DFT results

Q: What does SevenNet-0 (machine-learned potential) give for a (001) slab of FePt3Ga (C2/c) (6.6 Å film)?
A: The surface energy is 1.34 J/m².